Simulation summary

## MeNH2 adsorbed on α-cristobalite SiO2(101) with 4.9 single silanols per nm², coverage 0.61 × 10¹⁴ cm⁻², molecular state
r2SCAN+rVV10 results
remark: this method missed its lab check
adsorbate binding energy E_b (more negative = stronger binding): -0.89 eV

## AlMe2Cl adsorbed on a free monolayer of h-BN, coverage 0.74 × 10¹⁴ cm⁻², molecular state
rev-vdW-DF2//r2SCAN+rVV10 results
remark: not checked against measurements; counts from the monomer, though the vapour can be largely dimers
adsorbate binding energy E_b (more negative = stronger binding): -0.52 eV

## atomic chlorine adsorbed on NiSi(111) exposing both Ni and Si atoms
r2SCAN+rVV10//rev-vdW-DF2 results
remark: the same calculation in rev-vdW-DF2 missed its lab check
adsorption energy ΔE_ads (exothermic negative): -3.98 eV
formation energy with HCl(g) and H2(g) as reference states: -1.71 eV

## AlMe2Cl adsorbed on β-Si3N4(0001) with 6.0 OH and 6.0 NH per nm², coverage 0.67 × 10¹⁴ cm⁻², molecular state
ωB97M-V//r2SCAN+rVV10 results
remark: not checked against measurements; counts from the monomer, though the vapour can be largely dimers; the surface is metastable, as it has a lower form; a bond of the surface opens
adsorbate binding energy E_b (more negative = stronger binding): -1.57 eV

## CH3 on CH3-precovered Rh(111) (precoverage 6.0 nm⁻²), periodic surface cell of 1.01 square nanometres
r2SCAN+rVV10//rev-vdW-DF2 results
remark: the same calculation in rev-vdW-DF2 missed its lab check on clean surfaces; the slab's lower magnetic state isn't used
adsorption energy ΔE_ads (exothermic negative): -1.94 eV
change in E_ads with respect to the pristine surface (positive = less strongly bound): 0.19 eV

## CpH adsorbed on Si-terminated CoSi2(111)
RPBE//rev-vdW-DF2 results
remark: the same calculation in rev-vdW-DF2 missed its lab check
adsorption energy ΔE_ads (exothermic negative): 0.15 eV
formation energy with CH4(g) and H2(g) as reference states: 6.65 eV

## tBuCOOH adsorbed on bare Co(0001), coverage 1.19 × 10¹⁴ cm⁻², molecular state
rev-vdW-DF2 results
remark: the same calculation in r2SCAN+rVV10 missed its lab check
adsorbate binding energy E_b (more negative = stronger binding): -0.86 eV

## HI adsorbate on a fluorinated α-Al2O3(0001) slab, 15.3 bridging F atoms/nm², coverage 0.73 × 10¹⁴ cm⁻², molecular state
rev-vdW-DF2//r2SCAN+rVV10 results
remark: not checked against measurements
adsorbate binding energy E_b (more negative = stronger binding): -0.14 eV

## tricarbonyl(2,3-dimethylbutadiene)ruthenium adsorbed on Mo(110), with half a layer of O in threefold hollows (2×1), coverage 0.89 × 10¹⁴ cm⁻², molecular state
r2SCAN+rVV10 results
remark: not checked against measurements; at best metastable, as a reacted form is lower in r2SCAN+rVV10
adsorbate binding energy E_b (more negative = stronger binding): -1.68 eV

## N2 adsorbed on N-terminated ε-TaN(10-11)
rev-vdW-DF2 results
remark: this method missed its lab check
adsorption energy ΔE_ads (exothermic negative): -1.80 eV
formation energy with NH3(g) and H2(g) as reference states: -0.12 eV

## atomic O adsorbed on hydroxylated tetragonal SrTiO3(001), SrO-ended, with 3.3 OH that bridge two Sr and 3.3 lattice OH per nm², areal density of adsorbates: 0.83 nm⁻²
r2SCAN+rVV10 results
remark: not checked against measurements; the real surface's reconstruction is left out; the surface is metastable, as it has a lower form; a bond of the surface opens
adsorbate binding energy E_b (more negative = stronger binding): -2.62 eV
binding energy relative to ½ O2 (negative = more stable than ½ O2): 0.21 eV

## NH3 on the bare surface of amorphous InGaZnO4, coverage 0.86 × 10¹⁴ cm⁻², molecular state
r2SCAN+rVV10 results
remark: not checked against measurements; one small patch, and a learned potential made the glass
adsorbate binding energy E_b (more negative = stronger binding): -1.65 eV

## Ru(EtCp)2 adsorbed on Ru(10-15)
optB88-vdW//rev-vdW-DF2 results
remark: the same calculation in rev-vdW-DF2 missed its lab check
adsorption energy ΔE_ads (exothermic negative): -2.86 eV
formation energy, ΔE_form, using solid Ru, CH4 gas and H2 gas as references: 11.25 eV

## CO2 adsorbed on bare bixbyite-structured In2O3(111), coverage 0.56 × 10¹⁴ cm⁻², molecular state
RPBE-D3//r2SCAN+rVV10 results
adsorbate binding energy E_b (more negative = stronger binding): -0.20 eV

## 3-hexyne adsorbed on Si(100)-(2×1), with one H on each dimer atom, coverage 0.85 per nm², intact
rev-vdW-DF2//r2SCAN+rVV10 results
remark: not checked against measurements; at best metastable, as a reacted form is lower in r2SCAN+rVV10
adsorbate binding energy E_b (more negative = stronger binding): -0.37 eV

## AlF3 adsorbed on W(110)
r2SCAN+rVV10//rev-vdW-DF2 results
remark: the same calculation in rev-vdW-DF2 missed its lab check
adsorption energy ΔE_ads (exothermic negative): -2.36 eV
formation energy, ΔE_form, using solid Al, HF gas and H2 gas as references: -6.15 eV

## HCl/InAs(110), clean surface, coverage 0.64 × 10¹⁴ cm⁻², molecular state
ωB97M-V//r2SCAN+rVV10 results
remark: the same calculation in r2SCAN+rVV10 missed its lab check
adsorbate binding energy E_b (more negative = stronger binding): -0.43 eV

## RuO4 on hydroxylated m-HfO2 (-111) with 2.3 on-top OH, 2.3 bridging OH and 2.3 co-adsorbed H2O molecules per nm², coverage 0.76 × 10¹⁴ cm⁻², molecular state
RPBE-D3//r2SCAN+rVV10 results
remark: not checked against measurements; a bond of the surface opens
adsorbate binding energy E_b (more negative = stronger binding): -0.23 eV

## HNMe2 adsorbed on bare wurtzite ZnO(10-10), coverage 0.75 per nm², intact
HSE06-D3//r2SCAN+rVV10 results
adsorbate binding energy E_b (more negative = stronger binding): -1.69 eV

## SiH4 adsorbed on Si-terminated ZrSi2(021) (axes c < a < b)
rev-vdW-DF2 results
remark: this method missed its lab check
adsorption energy ΔE_ads (exothermic negative): -0.35 eV

## SiH4 adsorbed on GaN(0001) with OH on 3/4 of the top Ga atoms and H2O on the remaining 1/4, coverage 0.95 × 10¹⁴ cm⁻², molecular state
r2SCAN+rVV10 results
remark: not checked against measurements; the slab has an unscreened polarization field; the surface is metastable, as it has a lower form; at best metastable, as a reacted form is lower in r2SCAN+rVV10
adsorbate binding energy E_b (more negative = stronger binding): -0.21 eV

## C2H4 over Ir(111) partly covered by a (2×2) O adlayer of one-quarter monolayer in fcc threefold hollows, coverage 0.98 × 10¹⁴ cm⁻², molecular state
rev-vdW-DF2 results
remark: not checked against measurements
adsorbate binding energy E_b (more negative = stronger binding): -1.20 eV

## HBr precursor or reactant on an unpassivated β-Ga2O3(010) surface, coverage 0.73 × 10¹⁴ cm⁻², molecular state
RPBE-D3//r2SCAN+rVV10 results
remark: not checked against measurements; the surface is metastable, as it has a lower form; at best metastable, as a reacted form is lower in r2SCAN+rVV10
adsorbate binding energy E_b (more negative = stronger binding): -0.54 eV

## SiMe3(OEt) adsorbed on bare α-MoO3(010), coverage 0.77 per nm², intact
rev-vdW-DF2//r2SCAN+rVV10 results
remark: not checked against measurements; the gap nearly closes, so it's sensitive to the cell and method; at best metastable, as a reacted form is lower in r2SCAN+rVV10
adsorbate binding energy E_b (more negative = stronger binding): -0.31 eV